{"formula": "beta-cadmium oxalate", "xc": "r2SCAN", "E_f [eV/atom]": -1.28}
{"formula": "yttrium hexaboride", "sg": "Pm-3m", "xc": "PBEsol", "E_f [eV/atom]": -0.40}
{"formula": "Cd2SiS4", "sg": "I-42m", "xc": "r2SCAN+rVV10", "E_f [eV/atom]": -0.79}
{"formula": "Cu3Se2", "sg": "P-421m", "xc": "r2SCAN+rVV10", "remark": "the magnetic order is undecided", "largest atomic magnetic moment [μB]": 0.11, "saturation magnetic polarisation Js [T]": 0.07, "absolute DOS spin polarization at EF [%]": 21, "energy advantage of parallel spin alignment over the best alternative arrangement [meV per magnetic atom]": 1}
{"formula": "Mg2Al", "sg": "P-62m", "xc": "PBEsol", "D_calc [g cm⁻³]": 2.06, "density of states at the Fermi energy [per eV per atom]": 0.40}
{"formula": "YCu4In", "sg": "F-43m", "xc": "r2SCAN", "magnetization M [μ_B/atom]": 0.00}
{"formula": "Y2ZrH8", "sg": "R-3m", "xc": "a learned potential, on a structure that the potential relaxed and DFT didn't", "V_MLIP (MLIP-relaxed geometry, not DFT-relaxed) [Å3/atom]": 9.23, "MLIP formation energy (MLIP-relaxed structure, no DFT relaxation) [eV/atom]": -0.629, "MLP-predicted formation energy with respect to competing phases for a structure relaxed by the MLP only, without DFT [meV atom⁻¹]": 33}
{"formula": "MgZnO2", "sg": "Pmc2_1", "xc": "an optimally tuned hybrid (PBE-based)", "optimally tuned αSR [%]": 30.7, "spread Ω of the Wannier function used in the optimal tuning [Å²]": 0.89}